Calculated properties

α-As2Te3 in No. 12, Te-site vanadium (site 1 of 3), with 8.33% vanadium by DFT-LDA (remark: doubtful: the moment doesn't fit the electron count, so bands are partly filled on this k-mesh) -> M_tot per cell 2.187 Bohr magnetons, maximum local spin moment 1.842 Bohr magnetons
Al3GaN4 in No. 156, neutral Va_{N} (site 4 of 4), 32 atoms/cell by DFT-LDA (remark: doubtful) -> M_tot per cell 0.188 Bohr magnetons, maximum local spin moment 0.014 Bohr magnetons
Rb2PdF2Cl2 in Cmmm, neutral Pd interstitial, 28-atom cell by vdW-DF2 (remark: doubtful: the moment doesn't fit the electron count, so bands are partly filled on this k-mesh) -> M_tot per cell 0.667 Bohr magnetons, maximum local spin moment 0.246 Bohr magnetons
Ba4PdP2 in I-42d, Co substituting for Pd, 1 in 4 by PBEsol+SOC (remark: doubtful: the moment doesn't fit the electron count, so bands are partly filled on this k-mesh) -> M_tot per cell 1.341 Bohr magnetons, maximum local spin moment 1.562 Bohr magnetons, maximum magnitude of the site-projected orbital moment 0.272 Bohr magnetons
HfSi2C3 in P3m1, Ta substituting for Si (site 3 of 4), 1 in 16 by WC -> M_tot per cell 0.999 Bohr magnetons, maximum local spin moment 0.103 Bohr magnetons
B6Ba2O12Pb in No. 148, La_{Ba}, 1/4 substitution by DFT (PBEsol) -> M_tot per cell 1 Bohr magnetons, maximum local spin moment 0.168 Bohr magnetons
chalcopyrite As2GeZn, Nb_{Ge}, 1/10 substitution by DFT (PBEsol) -> M_tot per cell 1 Bohr magnetons, maximum local spin moment 0.541 Bohr magnetons
Ba2N3V in No. 63, neutral Va_{N} (5-fold site), 36 atoms/cell by DFT-LDA (remark: doubtful) -> M_tot per cell 0.200 Bohr magnetons, maximum local spin moment 0.034 Bohr magnetons
MgS3Se3Zn5 in No. 8, P_{S} (next to 2 Mg and 2 Zn), with 11.1% phosphorus by PBEsol+SOC (remark: doubtful: the moment doesn't fit the electron count, so bands are partly filled on this k-mesh) -> M_tot per cell 0.662 Bohr magnetons, maximum local spin moment 0.145 Bohr magnetons, maximum magnitude of the site-projected orbital moment 0.003 Bohr magnetons
GaAl4N5 in I4/m, Pb substituting for Ga, 1 in 4 by mTASK -> M_tot per cell 1 Bohr magnetons, maximum local spin moment 0.300 Bohr magnetons
InSiTe3 in No. 162, Mo_{Te}, 1/18 substitution by vdW-DF (remark: doubtful: the moment doesn't fit the electron count, so bands are partly filled on this k-mesh) -> M_tot per cell 2.233 Bohr magnetons, maximum local spin moment 1.840 Bohr magnetons
pyrochlore In2O7Si2, Au_{Si}, 1/8 substitution by MVS -> M_tot per cell 1.004 Bohr magnetons, maximum local spin moment 0.436 Bohr magnetons
Cl6Cs2NaY in No. 225, Se_{Cl}, 1/24 substitution by DFT (PBEsol) -> M_tot per cell 1 Bohr magnetons, maximum local spin moment 0.622 Bohr magnetons
Ir4Cu3O12 in Im-3, Mn substituting for Ir, 1 in 8 by HSE06 hybrid DFT (remark: doubtful) -> M_tot per cell 1.998 Bohr magnetons
Fe2MnNi2 in No. 166, Ru_{Fe}, 1/14 substitution by r2SCAN+rVV10 (remark: doubtful) -> M_tot per cell 74.89 Bohr magnetons
sillimanite (Al2O5Si), Bi_{Si}, 1/4 substitution by DFT-LDA -> M_tot per cell 0.970 Bohr magnetons, maximum local spin moment 0.294 Bohr magnetons
spinel GeNi2O4, Li_{Ni}, 1/8 substitution by r2SCAN+rVV10 -> M_tot per cell 13 Bohr magnetons, maximum local spin moment 1.644 Bohr magnetons
Cd4STe3 in No. 25, Sb_{Cd} (next to 4 Te), 1/16 substitution by r2SCAN+D3(BJ) (remark: doubtful: the moment doesn't fit the electron count, so bands are partly filled on this k-mesh) -> M_tot per cell 0.750 Bohr magnetons, maximum local spin moment 0.281 Bohr magnetons
C2Mg in No. 136, Rh_{Mg}, 1/16 substitution by DFT-LDA -> M_tot per cell 1 Bohr magnetons, maximum local spin moment 0.579 Bohr magnetons
Ba3CaO9Rh2 in No. 164, Co_{Rh}, 1/4 substitution by HSE06 hybrid DFT -> M_tot per cell 8 Bohr magnetons, maximum local spin moment 1.351 Bohr magnetons
GeNiO4Zn in No. 63, F_{O} (3-fold site), with 4.17% fluorine by OFR2 (remark: not the ground state; doubtful: the moment doesn't fit the electron count, so bands are partly filled on this k-mesh) -> M_tot per cell 11.42 Bohr magnetons, maximum local spin moment 1.595 Bohr magnetons
Pt2S8SnTi in No. 156, P_{S} (site 5 of 8), 1/32 substitution by optPBE-vdW (remark: doubtful) -> M_tot per cell 0.108 Bohr magnetons, maximum local spin moment 0.013 Bohr magnetons
CoPtF6 in P-31c, Cr substituting for Co, 25% Cr by AM05 -> M_tot per cell 11 Bohr magnetons, maximum local spin moment 2.635 Bohr magnetons
wolframite-type GaO4Ta, Hg_{Ga}, 1/4 substitution by AK13 -> M_tot per cell 1 Bohr magnetons, maximum local spin moment 0.198 Bohr magnetons
Cu3N in No. 221, Mn_{Cu}, 1/24 substitution by PBEsol+U -> M_tot per cell 4.056 Bohr magnetons, maximum local spin moment 3.988 Bohr magnetons
CuGd2RbS4 in No. 63, Lu_{Gd}, with 25% lutetium by DFT (PBEsol) -> M_tot per cell 21 Bohr magnetons, maximum local spin moment 6.900 Bohr magnetons
VCr2Mn in I4/mmm, Ni substituting for Mn, 1 in 8 by DFT (PBEsol) (remark: doubtful) -> M_tot per cell 0.840 Bohr magnetons
Cd2Zn5S7 in Cm, Sb substituting for Cd (site 1 of 2), 1 in 4 by DFT (PBEsol) -> M_tot per cell 1 Bohr magnetons, maximum local spin moment 0.294 Bohr magnetons
C2CuRb in No. 131, B_{C}, 1/16 substitution by r2SCAN meta-GGA -> M_tot per cell 1 Bohr magnetons, maximum local spin moment 0.184 Bohr magnetons
Al5Mn2Y in No. 139, neutral Y_{Al} (12-fold site), 32 atoms/cell by DFT (PBEsol) (remark: doubtful) -> M_tot per cell 16.13 Bohr magnetons
AsP3Si2Zn2 in No. 5, Ge_{As}, 1/4 substitution by mBJ (remark: doubtful) -> M_tot per cell 0.112 Bohr magnetons, maximum local spin moment 0.035 Bohr magnetons
B6O13Zn4 in No. 217, Cu_{Zn}, 1/8 substitution by SCAN+rVV10 -> M_tot per cell 1 Bohr magnetons, maximum local spin moment 0.700 Bohr magnetons